DFT results

1. Sc₃HfZn₈ (space group P3m1): DFT (r2SCAN) compression modulus 98 GPa
2. Sc3Cu4Ga2 (space group P-3m1): DFT (r2SCAN) ρλ along the worst axis 19.9 ×10⁻¹⁶ Ω m²
3. CeNpSe₂S (space group Cmcm): hybrid DFT (HSE06) calculated energy band gap 0.4 eV
4. GdIrGe2 (space group Immm): DFT (r2SCAN) gadolinium 5d occupation number per atom 2.2, gadolinium 5d band centre (filled states only, Fermi level at zero) -2.90 eV, gadolinium 4f occupation number per atom 7.1, gadolinium 4f band centre (filled states only, Fermi level at zero) -5.25 eV, iridium 5d occupation number per atom 8.1, iridium 5d band centre (filled states only, Fermi level at zero) -3.08 eV
5. HfPt₂Ga₂ (space group Pmmn): DFT (r2SCAN) gallium 4p occupation number per atom 2.2, gallium 4p band centre (filled states only, Fermi level at zero) -3.68 eV
6. LaRh6GeSb3 (space group P-6m2): DFT (r2SCAN) imaginary part of the interband dielectric function at 3 eV 13, imaginary part of the interband dielectric function at 5 eV 9.2
7. Ba3Tm2O5Cl2 (space group I4/mmm): DFT (r2SCAN) compression modulus 74 GPa
8. LiSeH·H₂O (space group C2/m): r2SCAN+rVV10 shifted to the HSE06 gap static refractive index n(0) 1.79, high-frequency dielectric constant ε∞ 3.22, real refractive index (589 nm) 1.84, optical anisotropy Δn in the long-wavelength limit 0.111, refractive-index anisotropy at 589 nm 0.125, Abbe number 26
9. ZnV3O8 (space group Iba2): r2SCAN+U opposite-spin valence band edge below the VBM 1.36 eV, absolute difference between majority- and minority-spin CBM energies 0.10 eV
10. sodium cyanate (space group R3m): DFT (r2SCAN) hole effective mass mh* in the (001) plane 3.8 m_e, hole effective mass along c 4.3 m_e
11. CdPa₂O₆ (space group Immm): DFT (r2SCAN) conduction-band density-of-states effective mass 3.8 m_e, effective DOS Nc (T = 300 K) 1.9e+20 per cm³, energy offset of the second conduction band from the first 0.10 eV, hole mass 1.2 m_e, hole density-of-states effective mass 1.4 m_e, effective valence band density of states (300 K) 4.1e+19 per cm³
12. C9H12ClCuN5O6 (space group P-1): r2SCAN+rVV10 E_f -0.3 eV per atom
13. FrHgF₃ (space group Pm3̄m): DFT (r2SCAN) ⟨V_Bader⟩(Fr) 36.2 Å^3, ⟨V_Bader⟩(Hg) 17.6 Å^3, ⟨V_Bader⟩(F) 14.8 Å^3
14. PtS6Cl2 (space group P-1): r2SCAN+rVV10 effective mass of holes in a direction inclined at 11° to [11̄1] 0.79 m_e, effective mass of holes in a direction inclined at 23° to [111̄] 1.5 m_e, effective mass of holes in a direction inclined at 10° to [011] 2.3 m_e
15. C₄H₁₀N₂O (space group P2₁/c): r2SCAN+rVV10 Bader partial charge averaged over C sites 0.60 e, Bader partial charge averaged over H sites 0.15 e, Bader partial charge averaged over O sites -1.30 e, Bader partial charge averaged over N sites -1.32 e
16. TlBaCrCl₆ (space group P3̄1c): r2SCAN+U+rVV10 opposite-spin valence band edge below the VBM 0.01 eV, absolute difference between majority- and minority-spin CBM energies 1.28 eV
17. inverse perovskite Ti₃AlN: DFT (r2SCAN) Ti-3d N(EF) per eV per Ti atom 1.13, Al-3p N(EF) per eV per Al atom 0.11, N-2p N(EF) per eV per N atom 0.083
18. FrRa2Cr2F11 (space group I4/mmm): r2SCAN+U shifted to the HSE06 gap refractive index for 589 nm light polarised normal to the c axis 1.53, RI at 589 nm (along c) 1.52
19. LaPd₅P₂ (space group Immm): DFT (r2SCAN) (remark: elastically unstable) C11 183 GPa, C12 87.3 GPa, C13 102 GPa, C22 281 GPa, C23 119 GPa, C33 212 GPa
20. niobium arsenide (space group Pnma): DFT (r2SCAN) Re(ε) at 633 nm 7.2, imaginary part of the relative permittivity at 633 nm 20
21. MgVB₁₄ (space group Imma): DFT (r2SCAN) d(log moment)/d(log volume) 1.49, K 202 GPa
22. La₃AuAl₃Ge₂ (space group P6̄2m): DFT (r2SCAN) lightness in the CIE L*a*b* color space 79, CIELAB red-green coordinate a* -1, CIELAB b* 1, CIE 1976 a,b chroma 2
23. tetragonal CsAuI₃ perovskite (space group I4/mmm): r2SCAN+rVV10 ⟨V_Bader⟩(Cs) 41.7 Å^3, ⟨V_Bader⟩(Au) 23.1 Å^3, ⟨V_Bader⟩(I) 45.9 Å^3
24. C₄H₁₀N₂O₂ (space group Pnma): r2SCAN+rVV10 absolute value of the nuclear quadrupole coupling constant of nitrogen 2.39 MHz, highest N NQR frequency 2.21 MHz